DFT results

Pd₃In₇ (Im3̄m, cubic) / TM (remark: doubtful) / electronic DOS in a window of about ±0.4 eV centered on the Fermi energy 0.292 states/eV per atom